Calculated properties

Task: estimate the ωB97X-D3(BJ) result for the reactant complex of the gas-phase abstraction Ni(EtCp)2 + OH → Ni(cyclo[C(CH2CH2)CHCHCHCH])(EtCp) + H2O (doublet spin state).
Answer: C-H distance (bond that the reaction breaks) 1.10 Å, C-H Mayer bond order (bond that the reaction breaks) 0.97, O-H distance (bond that the reaction forms) 2.71 Å and O-H Mayer bond order (bond that the reaction forms) 0.00

Task: estimate the ωB97X-D3(BJ) result for the Zn(CH2)(CH3)···OH product complex formed by gas-phase abstraction from Zn(CH3)2 by atomic oxygen (S = 1) (remark: a structure keeps a stray imaginary mode).
Answer: C-H distance (bond that the reaction breaks) 4.15 Å, C-H Mayer bond order (bond that the reaction breaks) 0.00, O-H distance (bond that the reaction forms) 0.96 Å and O-H Mayer bond order (bond that the reaction forms) 0.96

Task: estimate the ωB97X-D3(BJ) result for the homogeneous gas-phase abstraction Ru(C4H6)(C6H5C2H5) + Br → Ru(cyclo[C(CH2CH2)CHCHCHCHCH])(CH2CHCHCH2) + HBr (PhEt: ethylbenzene).
Answer: C-H distance (reacting bond in the first reactant) 1.10 Å, C-H Mayer bond order (reacting bond in the first reactant) 0.97, Hirshfeld charge on the Ru in the first reactant 0.32 e and Hirshfeld charge on the C at the reaction site in the first reactant -0.12 e

Q: What does ωB97X-D3(BJ) give for the gas-phase abstraction Ni(Me-amd)2 + OH → Ni(CH3NC(CH2)NCH3)(Me-amd) + H2O (Me-amd: N,N'-dimethylacetamidinate)?
A: The C-H distance (reacting bond in the first reactant) is 1.10 Å, the C-H Mayer bond order (reacting bond in the first reactant) is 0.94, the Hirshfeld charge on the Ni in the first reactant is 0.18 e and the Hirshfeld charge on the C at the reaction site in the first reactant is -0.10 e.

Task: estimate the ωB97X-D3(BJ) result for the reactant complex of the gas-phase abstraction Ru(C6H6)(chd) + F → Ru(cyclo[CH2CHCHCHCHCH])(C6H6) + HF (doublet; chd: 1,3-cyclohexadiene).
Answer: C-H distance (bond that the reaction breaks) 1.10 Å, C-H Mayer bond order (bond that the reaction breaks) 0.94, F-H distance (bond that the reaction forms) 3.57 Å and F-H Mayer bond order (bond that the reaction forms) 0.00

Q: What does ωB97X-D3(BJ) give for the gas-phase abstraction Cu(P(CH3)3)(acac) + H → Cu(P(CH2)(CH3)2)(acac) + H2 (acac: acetylacetonate)?
A: The C-H distance (reacting bond in the first reactant) is 1.10 Å, the C-H Mayer bond order (reacting bond in the first reactant) is 0.94, the Hirshfeld charge on the Cu in the first reactant is 0.29 e and the Hirshfeld charge on the C at the reaction site in the first reactant is -0.17 e.

Task: estimate the ωB97X-D3(BJ) result for the transition state of the gas-phase abstraction Ir(EtCp)(CO)2 + Cl → Ir(cyclo[C(CH2CH2)CHCHCHCH])(CO)2 + HCl (doublet path).
Answer: C-H distance (breaking bond) 1.41 Å, C-H Mayer bond order (breaking bond) 0.41, Cl-H distance (forming bond) 1.46 Å and Cl-H Mayer bond order (forming bond) 0.63